Calculated properties

Within r²SCAN, an O atom (bonded to 1 In, 2 Ga and 1 Zn; 3.07 Å from the defect) at interstitial H (charge -1; as H on metal; nearest metals In at 1.8 Å, Ga at 1.9 Å, Ga at 2.5 Å, Ga at 2.8 Å and In at 3.8 Å) in amorphous InGaZnO4 (cooled at 3 K/ps) (remark: such values missed their lab check; a learned potential made the glass; usually not the lowest form at this charge; includes a lasting rearrangement of the glass) is found to have a nuclear quadrupole coupling constant C_Q of ¹⁷O of -2.42 MHz and an electric-field-gradient (EFG) asymmetry η of 0.58.